Relaxed structures from a DFT study of P on Ga's site at the As core of the 30° Shockley partial in GaAs (F-43m)

They can include metastable forms and reference structures, such as a clean host or a free molecule. Learned potentials proposed many of the starting structures, and made any amorphous part.

The defect in the dipole's cell (As288Ga287P), relaxed in r2SCAN:
576
Lattice="21.4436 -19.6645 0.9696 20.3312 19.6645 -0.8532 0 0 16.0337" pbc="T T T"
As 12.488 9.439 -0.377
Ga 28.728 10.233 -0.283
As 17.165 6.131 -0.213
As 24.14 6.119 -0.159
Ga 19.492 6.932 -0.166
Ga 26.449 6.937 -0.208
As 19.484 9.39 -0.174
As 26.429 9.392 -0.21
Ga 14.829 10.23 -0.247
Ga 21.802 10.203 -0.163
As 14.859 12.688 -0.214
Ga 24.197 3.666 -0.104
As 21.814 12.66 -0.124
Ga 17.194 13.493 -0.137
Ga 24.125 13.478 -0.149
As 24.159 15.934 -0.073
As 17.261 15.947 -0.048
Ga 19.594 16.778 -0.019
As 19.7 -0.433 0.087
Ga 22.003 0.391 0.05
Ga 19.863 -2.884 0.199
Ga 26.857 -2.857 0.238
As 13.145 -0.37 0.157
P 15.329 0.549 0.163
As 17.57 -3.731 0.278
Ga 13.096 -2.895 0.335
As 31.642 -3.575 0.391
Ga 10.756 -6.279 0.484
Ga 31.622 -6.054 0.487
As 10.828 -3.855 0.496
As 8.414 -6.991 0.602
Ga 6.125 -2.899 0.724
Ga 34.002 -2.803 0.858
As 6.197 -0.425 0.852
Ga 3.946 0.443 0.964
As 41.235 -0.424 1.1
Ga 38.942 0.409 1.162
As 4.229 2.888 1.203
As 34.163 -0.363 1.279
Ga 6.585 3.695 1.26
As 6.638 6.152 1.362
Ga 34.485 3.741 1.507
As 34.522 6.182 1.54
Ga 8.981 6.944 1.543
Ga 11.325 10.274 1.604
As 11.421 2.834 1.657
As 32.184 2.991 1.674
Ga 13.742 3.681 1.686
As 13.684 6.14 1.681
Ga 29.898 6.986 1.672
As 29.883 9.425 1.697
As 9.662 -0.607 1.774
Ga 27.664 3.673 1.846
As 20.651 6.096 1.844
As 27.61 6.129 1.787
Ga 22.968 6.919 1.843
Ga 16.009 6.952 1.782
As 15.999 9.409 1.769
As 22.955 9.378 1.836
Ga 18.326 10.214 1.828
Ga 25.266 10.197 1.802
As 25.272 12.651 1.835
As 18.349 2.801 1.854
As 25.365 2.851 1.903
Ga 20.675 3.633 1.892
As 18.346 12.671 1.869
Ga 20.667 13.487 1.89
As 30.035 -0.405 1.952
Ga 25.504 0.399 2.007
As 20.723 15.943 1.976
Ga 23.041 16.774 1.958
As 23.204 -0.426 2.051
Ga 18.488 0.335 2.082
Ga 11.839 0.443 2.101
As 18.733 -16.792 2.211
Ga 21.045 -15.963 2.179
As 21.043 -3.698 2.21
Ga 23.352 -2.876 2.201
As 16.267 -0.688 2.189
As 21.108 -13.509 2.257
Ga 16.496 -12.681 2.319
Ga 23.426 -12.687 2.263
As 16.501 -10.233 2.347
As 23.45 -10.231 2.296
Ga 18.814 -9.427 2.305
Ga 25.773 -9.412 2.332
As 18.795 -6.98 2.302
As 25.766 -6.956 2.311
Ga 21.101 -6.151 2.273
As 28.049 -3.675 2.285
Ga 30.37 -2.816 2.318
Ga 14.152 -6.207 2.377
Ga 28.091 -6.13 2.375
As 14.142 -3.764 2.359
Ga 16.474 -3.061 2.372
Ga 9.59 -3.001 2.418
Ga 32.166 0.652 2.376
As 30.448 -10.245 2.475
Ga 11.868 -9.459 2.474
As 11.855 -7.019 2.511
As 32.792 -6.917 2.527
Ga 7.245 -6.197 2.619
Ga 35.137 -6.142 2.75
As 7.278 -3.75 2.673
Ga 7.535 0.423 2.747
As 35.194 -3.686 2.84
Ga 37.552 -2.888 2.935
As 2.858 -0.425 2.968
Ga 0.568 0.418 3.033
As 37.794 -0.436 3.147
Ga 35.509 0.365 3.245
As 7.8 2.838 3.251
As 35.615 2.853 3.462
Ga 10.169 3.6 3.592
As 10.162 6.084 3.577
Ga 33.372 6.978 3.565
As 12.493 9.414 3.628
Ga 31.074 3.841 3.689
As 31.042 6.255 3.68
Ga 12.494 6.937 3.665
Ga 28.731 10.216 3.722
As 14.917 2.801 3.754
As 28.829 2.86 3.838
As 17.177 6.11 3.799
As 24.143 6.116 3.845
Ga 19.498 6.928 3.842
Ga 26.45 6.94 3.796
As 19.486 9.386 3.832
As 26.426 9.393 3.796
Ga 14.826 10.226 3.761
Ga 21.804 10.204 3.844
As 14.849 12.688 3.797
As 21.881 2.841 3.91
Ga 17.228 3.649 3.855
Ga 24.189 3.661 3.895
As 21.822 12.663 3.881
Ga 17.184 13.489 3.875
Ga 24.137 13.485 3.856
As 24.197 15.945 3.93
Ga 22.035 0.39 4.043
Ga 28.902 0.381 3.976
As 17.242 15.945 3.971
Ga 19.572 16.773 3.993
As 19.743 -0.44 4.069
As 26.616 -0.422 4.056
Ga 15.091 0.344 4.082
As 22.19 -16.786 4.176
Ga 17.578 -15.97 4.234
Ga 24.517 -15.953 4.184
As 24.527 -3.693 4.229
Ga 19.893 -2.889 4.218
As 12.752 -0.45 4.22
As 17.638 -13.513 4.306
As 24.585 -13.498 4.27
Ga 19.95 -12.695 4.272
Ga 26.915 -12.68 4.327
As 19.966 -10.241 4.309
As 26.949 -10.219 4.35
Ga 22.28 -9.417 4.299
As 22.265 -6.963 4.287
Ga 17.658 -6.232 4.346
Ga 24.584 -6.145 4.301
As 17.637 -3.806 4.346
Ga 12.95 -2.903 4.324
Ga 26.844 -2.864 4.254
As 13.044 -10.253 4.446
Ga 15.347 -9.436 4.368
As 15.333 -6.993 4.368
As 29.296 -6.924 4.405
As 31.658 -3.573 4.396
Ga 29.282 -9.397 4.452
Ga 10.673 -6.152 4.501
Ga 31.627 -6.054 4.493
As 10.646 -3.672 4.517
As 8.385 -6.999 4.61
Ga 6.186 -2.899 4.723
As 6.438 -0.435 4.812
Ga 34.042 -2.841 4.851
Ga 4.106 0.416 4.935
Ga 32.251 0.647 4.86
As 41.165 -0.427 5.126
Ga 38.874 0.411 5.202
As 4.253 2.873 5.2
As 34.378 -0.429 5.275
Ga 6.598 3.682 5.254
As 6.646 6.144 5.357
Ga 34.506 3.746 5.487
As 34.53 6.185 5.549
Ga 8.985 6.941 5.541
As 32.221 2.972 5.638
Ga 11.327 10.267 5.604
As 11.38 2.781 5.69
Ga 13.727 3.625 5.735
As 13.676 6.099 5.691
Ga 29.894 6.998 5.71
As 29.885 9.436 5.718
Ga 27.653 3.68 5.822
As 27.606 6.135 5.795
Ga 16.004 6.931 5.786
Ga 22.983 6.929 5.85
As 15.995 9.392 5.773
As 22.957 9.382 5.845
Ga 18.324 10.205 5.833
Ga 25.266 10.193 5.812
As 30.232 -0.345 5.945
As 18.422 2.848 5.888
As 25.354 2.853 5.908
Ga 20.732 3.663 5.91
As 20.671 6.117 5.854
As 25.26 12.643 5.85
As 18.347 12.662 5.872
Ga 20.668 13.483 5.893
Ga 25.467 0.4 6.046
As 20.727 15.94 5.973
Ga 23.044 16.779 5.951
As 16.309 -0.438 6.093
As 23.178 -0.428 6.078
Ga 18.592 0.399 6.051
As 18.718 -16.791 6.224
Ga 21.034 -15.961 6.191
As 21.049 -3.698 6.237
Ga 23.354 -2.876 6.22
As 21.102 -13.507 6.27
Ga 16.501 -12.68 6.328
Ga 23.42 -12.679 6.273
As 23.449 -10.223 6.305
Ga 18.821 -9.443 6.336
Ga 25.773 -9.403 6.342
As 18.807 -7.002 6.35
As 25.773 -6.945 6.319
Ga 21.105 -6.152 6.292
As 14.127 -3.721 6.312
As 28.071 -3.653 6.289
Ga 16.421 -2.89 6.262
Ga 30.396 -2.775 6.314
Ga 11.629 0.384 6.277
As 16.504 -10.233 6.365
Ga 11.873 -9.453 6.449
As 11.867 -7.012 6.45
Ga 14.165 -6.174 6.366
Ga 28.1 -6.113 6.381
As 30.449 -10.248 6.478
As 32.789 -6.922 6.534
Ga 7.23 -6.217 6.638
Ga 9.53 -3.011 6.638
As 7.233 -3.775 6.721
Ga 35.132 -6.142 6.767
As 35.179 -3.684 6.874
As 2.883 -0.419 6.911
Ga 7.359 0.437 6.947
Ga 37.533 -2.878 6.956
Ga 0.591 0.416 6.991
As 37.713 -0.419 7.202
As 9.522 -0.615 7.262
Ga 35.415 0.442 7.334
As 7.758 2.858 7.278
As 35.599 2.899 7.483
Ga 10.145 3.613 7.604
As 10.152 6.092 7.583
Ga 33.366 6.987 7.572
As 12.492 9.415 7.629
Ga 31.076 3.724 7.674
As 31.063 6.177 7.678
Ga 12.489 6.937 7.663
Ga 28.721 10.22 7.733
As 14.939 2.852 7.8
As 28.8 2.886 7.835
As 17.188 6.133 7.811
Ga 26.449 6.933 7.809
As 19.487 9.394 7.843
As 26.424 9.385 7.807
Ga 14.829 10.22 7.764
As 14.859 12.68 7.8
Ga 28.986 0.442 7.911
As 21.898 2.849 7.933
Ga 17.251 3.681 7.869
Ga 24.204 3.667 7.911
As 24.142 6.12 7.858
Ga 19.509 6.94 7.851
Ga 21.804 10.205 7.854
As 21.81 12.66 7.892
Ga 17.193 13.489 7.878
Ga 24.12 13.475 7.867
As 24.147 15.93 7.943
As 26.684 -0.408 8.035
As 17.261 15.944 7.968
Ga 19.594 16.775 7.998
As 19.717 -0.418 8.099
Ga 15.219 0.419 8.095
Ga 22.017 0.397 8.068
As 22.196 -16.789 8.174
Ga 24.521 -15.956 8.179
As 24.541 -3.684 8.24
Ga 19.866 -2.869 8.219
As 12.973 -0.455 8.17
Ga 17.579 -15.966 8.251
As 17.638 -13.51 8.319
As 24.587 -13.501 8.267
Ga 19.952 -12.698 8.291
Ga 26.918 -12.689 8.325
As 19.976 -10.246 8.332
Ga 22.286 -9.414 8.312
As 22.275 -6.959 8.301
Ga 17.62 -6.146 8.327
Ga 24.593 -6.139 8.312
As 17.562 -3.688 8.287
Ga 12.993 -2.917 8.325
Ga 26.858 -2.854 8.257
As 26.949 -10.225 8.353
Ga 15.337 -9.42 8.374
As 15.314 -6.967 8.374
As 29.292 -6.925 8.411
As 31.641 -3.569 8.402
As 13.026 -10.227 8.455
Ga 29.279 -9.398 8.453
Ga 10.733 -6.309 8.497
Ga 31.619 -6.047 8.494
As 10.765 -3.899 8.507
As 8.395 -7.01 8.618
Ga 6.108 -2.9 8.741
Ga 34.001 -2.801 8.872
As 6.147 -0.426 8.876
Ga 3.909 0.442 8.983
As 41.236 -0.426 9.118
Ga 38.943 0.407 9.178
As 4.219 2.886 9.216
As 34.164 -0.362 9.296
Ga 6.575 3.695 9.27
As 6.632 6.152 9.373
Ga 34.485 3.744 9.524
Ga 8.973 6.947 9.548
As 34.523 6.186 9.557
Ga 11.318 10.292 9.592
As 11.418 2.824 9.672
As 32.184 2.994 9.691
As 13.678 6.152 9.698
Ga 29.902 6.992 9.69
As 29.889 9.433 9.714
As 9.586 -0.62 9.787
Ga 13.734 3.693 9.752
As 27.614 6.133 9.805
Ga 16.011 6.955 9.797
As 16 9.411 9.784
Ga 18.328 10.217 9.845
Ga 25.271 10.2 9.82
As 18.419 2.863 9.907
As 25.368 2.855 9.922
Ga 20.733 3.672 9.924
Ga 27.667 3.677 9.864
As 20.673 6.125 9.866
Ga 22.986 6.935 9.862
As 22.961 9.389 9.854
As 18.346 12.673 9.886
As 25.269 12.652 9.853
Ga 20.668 13.488 9.908
As 30.036 -0.403 9.969
Ga 25.503 0.403 10.03
As 20.723 15.944 9.995
Ga 23.041 16.774 9.98
As 23.199 -0.419 10.079
Ga 11.76 0.415 10.088
Ga 18.568 0.417 10.1
As 18.733 -16.795 10.228
Ga 21.046 -15.968 10.197
As 21.039 -3.685 10.233
Ga 23.351 -2.869 10.222
As 16.269 -0.396 10.186
As 21.112 -13.516 10.278
Ga 16.496 -12.676 10.337
Ga 23.428 -12.689 10.281
As 23.453 -10.233 10.314
Ga 18.809 -9.407 10.33
Ga 25.775 -9.412 10.349
As 25.769 -6.956 10.328
As 18.786 -6.95 10.329
Ga 21.1 -6.139 10.294
As 14.122 -3.703 10.346
As 28.051 -3.673 10.302
Ga 16.41 -2.853 10.289
Ga 30.371 -2.814 10.333
As 16.501 -10.225 10.365
Ga 14.158 -6.16 10.388
Ga 28.093 -6.128 10.391
Ga 9.565 -3.008 10.435
Ga 32.167 0.654 10.392
As 30.445 -10.241 10.482
Ga 11.875 -9.445 10.492
As 11.864 -7.001 10.523
As 32.789 -6.905 10.529
Ga 7.239 -6.201 10.636
As 7.261 -3.756 10.692
Ga 35.138 -6.139 10.76
Ga 7.5 0.419 10.761
As 35.195 -3.684 10.853
Ga 37.554 -2.888 10.951
As 2.852 -0.425 10.998
Ga 0.564 0.415 11.057
As 37.796 -0.436 11.165
Ga 35.51 0.366 11.261
As 7.784 2.838 11.259
As 35.616 2.854 11.478
Ga 10.146 3.613 11.584
As 10.152 6.1 11.58
Ga 12.46 7.017 11.637
Ga 33.375 6.986 11.583
As 12.479 9.472 11.619
Ga 31.076 3.845 11.707
As 31.045 6.26 11.698
Ga 28.736 10.223 11.739
As 14.891 2.909 11.817
As 17.182 6.138 11.821
Ga 26.457 6.946 11.815
As 26.431 9.399 11.814
Ga 14.826 10.242 11.771
As 14.851 12.7 11.811
As 21.899 2.854 11.943
As 28.831 2.863 11.856
Ga 17.233 3.683 11.884
Ga 24.205 3.669 11.92
As 24.15 6.123 11.866
Ga 19.506 6.943 11.862
As 19.491 9.399 11.852
Ga 21.81 10.212 11.863
As 21.827 12.67 11.9
Ga 17.186 13.496 11.892
Ga 24.142 13.489 11.876
Ga 28.905 0.383 11.994
As 17.244 15.949 11.989
As 24.204 15.949 11.952
Ga 19.574 16.775 12.013
As 19.728 -0.414 12.113
As 26.618 -0.421 12.075
Ga 22.033 0.404 12.076
Ga 15.015 0.471 12.137
As 22.19 -16.789 12.194
Ga 24.516 -15.954 12.201
As 24.529 -3.692 12.245
Ga 19.876 -2.865 12.229
As 12.729 -0.426 12.216
Ga 17.579 -15.97 12.25
As 17.64 -13.512 12.321
As 24.587 -13.499 12.287
Ga 19.951 -12.694 12.287
Ga 26.917 -12.68 12.342
As 19.969 -10.238 12.321
Ga 22.283 -9.416 12.314
As 22.268 -6.961 12.301
Ga 17.628 -6.128 12.336
Ga 24.587 -6.145 12.317
As 17.568 -3.662 12.303
Ga 12.947 -2.878 12.333
Ga 26.846 -2.864 12.272
As 26.952 -10.219 12.366
Ga 15.349 -9.416 12.381
As 15.329 -6.965 12.377
As 29.299 -6.924 12.42
As 31.66 -3.573 12.411
As 13.048 -10.242 12.464
Ga 29.285 -9.397 12.465
Ga 10.678 -6.142 12.514
Ga 31.629 -6.053 12.505
As 10.649 -3.659 12.528
As 8.39 -6.992 12.626
Ga 6.195 -2.897 12.749
As 6.449 -0.433 12.844
Ga 34.043 -2.84 12.866
Ga 32.253 0.648 12.875
Ga 4.115 0.416 12.962
As 41.166 -0.425 13.15
Ga 38.875 0.412 13.221
As 4.254 2.875 13.218
As 34.379 -0.429 13.291
Ga 6.597 3.686 13.268
As 6.647 6.146 13.375
Ga 34.507 3.747 13.503
As 34.531 6.187 13.565
Ga 8.985 6.946 13.556
Ga 11.324 10.28 13.621
As 11.36 2.846 13.678
As 32.223 2.972 13.654
Ga 13.629 3.847 13.693
As 13.636 6.265 13.662
Ga 29.896 7.002 13.729
As 29.887 9.44 13.735
Ga 27.657 3.681 13.843
As 27.608 6.138 13.814
Ga 16.001 6.97 13.799
As 15.999 9.424 13.788
Ga 25.272 10.201 13.83
As 18.407 2.866 13.917
As 25.36 2.853 13.932
Ga 20.726 3.67 13.934
As 20.67 6.123 13.874
Ga 22.984 6.934 13.868
As 22.962 9.388 13.863
Ga 18.329 10.22 13.852
As 18.352 12.674 13.89
As 25.273 12.654 13.868
Ga 20.673 13.49 13.912
As 30.236 -0.348 13.962
As 20.733 15.946 13.992
Ga 23.051 16.782 13.971
As 23.178 -0.427 14.099
Ga 18.56 0.423 14.104
Ga 25.469 0.4 14.065
As 18.719 -16.79 14.241
Ga 21.036 -15.962 14.207
As 21.039 -3.696 14.241
Ga 23.348 -2.877 14.231
As 16.224 -0.39 14.167
As 21.104 -13.507 14.284
Ga 16.502 -12.676 14.341
Ga 23.423 -12.68 14.29
As 23.452 -10.224 14.321
Ga 18.814 -9.421 14.33
As 18.793 -6.971 14.324
As 25.776 -6.947 14.335
Ga 21.101 -6.148 14.301
As 14.122 -3.717 14.32
As 28.073 -3.655 14.306
Ga 16.398 -2.876 14.325
Ga 30.399 -2.779 14.332
Ga 11.73 0.472 14.291
As 16.504 -10.228 14.374
Ga 25.778 -9.405 14.359
Ga 14.164 -6.176 14.386
Ga 28.104 -6.116 14.398
As 30.449 -10.244 14.495
Ga 11.874 -9.448 14.468
As 11.867 -7.005 14.466
As 32.789 -6.913 14.552
Ga 7.246 -6.202 14.657
As 7.268 -3.757 14.742
Ga 9.573 -2.983 14.662
Ga 35.133 -6.137 14.785
As 35.179 -3.681 14.892
As 2.895 -0.416 14.937
Ga 37.533 -2.876 14.973
Ga 0.599 0.419 15.014
Ga 7.422 0.442 14.961
As 37.712 -0.417 15.22
As 9.623 -0.58 15.289
As 7.762 2.868 15.294
Ga 35.414 0.442 15.351
As 35.599 2.899 15.499
As 14.792 2.949 15.63
Ga 10.14 3.629 15.622
As 10.152 6.105 15.604
Ga 33.366 6.984 15.588
Ga 31.077 3.722 15.691
As 31.063 6.175 15.695
Ga 12.48 6.972 15.695
Ga 28.99 0.44 15.927
As 28.803 2.883 15.853
Ga 17.151 3.672 15.86
As 26.689 -0.41 16.049
As 21.889 2.842 15.95
As 22.199 -16.786 16.192
Ga 24.527 -15.955 16.199
Ga 17.58 -15.964 16.267
As 17.638 -13.508 16.333
As 24.59 -13.5 16.286
Ga 19.95 -12.692 16.298
Ga 26.922 -12.69 16.345
As 19.971 -10.238 16.329
Ga 22.285 -9.415 16.324
As 22.273 -6.961 16.309
Ga 17.628 -6.175 16.329
Ga 24.592 -6.141 16.324
As 24.539 -3.687 16.251
As 26.952 -10.226 16.373
Ga 15.336 -9.43 16.388
As 15.315 -6.98 16.388
As 29.294 -6.928 16.431
As 13.025 -10.231 16.471
Ga 29.283 -9.401 16.475
